formula; space group; method; result; measured
InGaSnO5 (indium gallium tin oxide); Pnma; r2SCAN meta-GGA; "crystallographic density D_x 6.11 g/cc; decomposition energy (negative if stable) 92 meV atom⁻¹; crystal binding energy relative to isolated atoms 4.68 eV per atom"; -
RbNa8Hg4 intermetallic; I4/mmm; r2SCAN+rVV10; "crystallographic density D_x 4.63 g/cc; decomposition energy (negative if stable) 21 meV atom⁻¹; crystal binding energy relative to isolated atoms 1.13 eV per atom; DOS at the Fermi level 0.44 per eV per atom"; -
FeB-type YPt; Pnma; r2SCAN meta-GGA; "crystallographic density D_x 10.69 g/cc; decomposition energy (negative if stable) -95 meV atom⁻¹; crystal binding energy relative to isolated atoms 6.25 eV per atom; DOS at the Fermi level 0.57 per eV per atom"; -
TmNi3Zn9 intermetallic; C2/m; r2SCAN meta-GGA; "crystallographic density D_x 8.59 g/cc; decomposition energy (negative if stable) -3 meV atom⁻¹; DOS at the Fermi level 0.40 per eV per atom"; -
Fe2Ni3; I4/mmm; r2SCAN meta-GGA; "crystallographic density D_x 8.66 g/cc; decomposition energy (negative if stable) 31 meV atom⁻¹; crystal binding energy relative to isolated atoms 4.74 eV per atom; DOS at the Fermi level 0.62 per eV per atom"; -
CdBeSe2 (cadmium beryllium selenide); I-42d; r2SCAN meta-GGA; "crystallographic density D_x 5.23 g/cc; decomposition energy (negative if stable) 29 meV atom⁻¹; crystal binding energy relative to isolated atoms 3.30 eV per atom"; -
CuGaSnS4; P4122; r2SCAN+rVV10; "crystallographic density D_x 4.73 g/cc; decomposition energy (negative if stable) 34 meV atom⁻¹; crystal binding energy relative to isolated atoms 3.87 eV per atom"; -
BaRbPS4; Pnma; r2SCAN+rVV10; "crystallographic density D_x 3.29 g/cc; decomposition energy (negative if stable) -28 meV atom⁻¹; crystal binding energy relative to isolated atoms 4.13 eV per atom"; -
TiTaN2 (titanium tantalum nitride); P4/mmm; r2SCAN meta-GGA; "crystallographic density D_x 10.56 g/cc; decomposition energy (negative if stable) 154 meV atom⁻¹; crystal binding energy relative to isolated atoms 7.05 eV per atom; DOS at the Fermi level 0.42 per eV per atom"; -
tetraphosphorus tetrasulfide; P21/c; r2SCAN+rVV10; "crystallographic density D_x 2.27 g/cc; decomposition energy (negative if stable) 23 meV atom⁻¹; crystal binding energy relative to isolated atoms 3.47 eV per atom"; P4S4 (α, C2/c): density 2.26 g/cm³
Cd8Zn8OSe7S8; P1; r2SCAN meta-GGA; "crystallographic density D_x 5.06 g/cc; decomposition energy (negative if stable) 92 meV atom⁻¹; crystal binding energy relative to isolated atoms 2.83 eV per atom"; -
AlHf4C2N; P63/mmc; r2SCAN meta-GGA; "crystallographic density D_x 11.36 g/cc; decomposition energy (negative if stable) 25 meV atom⁻¹; crystal binding energy relative to isolated atoms 7.30 eV per atom; DOS at the Fermi level 0.37 per eV per atom"; -
Sc2CrF9 (scandium chromium fluoride); P-3m1; r2SCAN meta-GGA; "crystallographic density D_x 2.81 g/cc; decomposition energy (negative if stable) 5 meV atom⁻¹; crystal binding energy relative to isolated atoms 5.49 eV per atom"; -
Eu2AuPb intermetallic; P4/mmm; r2SCAN meta-GGA; "crystallographic density D_x 10.26 g/cc; decomposition energy (negative if stable) 4 meV atom⁻¹; crystal binding energy relative to isolated atoms 3.44 eV per atom; DOS at the Fermi level 0.63 per eV per atom"; -
Na4AlZrSi2O8(PO4); Cc; r2SCAN meta-GGA; "crystallographic density D_x 3.19 g/cc; decomposition energy (negative if stable) 47 meV atom⁻¹; crystal binding energy relative to isolated atoms 5.70 eV per atom"; -
ordered Mg0.25Hg0.75S; P-43m; r2SCAN+rVV10; "crystallographic density D_x 6.32 g/cc; decomposition energy (negative if stable) 54 meV atom⁻¹; crystal binding energy relative to isolated atoms 2.60 eV per atom"; -
Tl2CdTe2 (thallium cadmium telluride); Ibam; r2SCAN meta-GGA; "crystallographic density D_x 7.11 g/cc; crystal binding energy relative to isolated atoms 2.36 eV per atom"; -
Sr4SnN4 (strontium tin nitride); P-1; r2SCAN meta-GGA; "crystallographic density D_x 5.01 g/cc; decomposition energy (negative if stable) 30 meV atom⁻¹; crystal binding energy relative to isolated atoms 3.98 eV per atom"; -
hcp thulium; P63/mmc; r2SCAN meta-GGA; "crystallographic density D_x 9.18 g/cc; DOS at the Fermi level 0.85 per eV per atom"; density 9.314 g/cm³ (printed as specific gravity)
InCuTeS; I212121; r2SCAN+rVV10; "crystallographic density D_x 5.57 g/cc; decomposition energy (negative if stable) 48 meV atom⁻¹; crystal binding energy relative to isolated atoms 3.51 eV per atom"; -
Ca4FeO6 (calcium iron oxide); R-3c; r2SCAN meta-GGA; "crystallographic density D_x 3.82 g/cc; crystal binding energy relative to isolated atoms 5.46 eV per atom"; -
wurtzite AlN; P63mc; DFT (PBEsol); "crystallographic density D_x 3.25 g/cc; decomposition energy (negative if stable) -1464 meV atom⁻¹"; density 3.26 g/cm³ (point group 6mm)
Na5Hf2F13 (sodium hafnium fluoride); C2/m; r2SCAN meta-GGA; "crystallographic density D_x 4.55 g/cc; decomposition energy (negative if stable) -14 meV atom⁻¹; crystal binding energy relative to isolated atoms 5.08 eV per atom"; -
Mg3InN; Pm-3m; r2SCAN+rVV10; "crystallographic density D_x 4.07 g/cc; decomposition energy (negative if stable) 95 meV atom⁻¹; crystal binding energy relative to isolated atoms 3.03 eV per atom; DOS at the Fermi level 0.26 per eV per atom"; -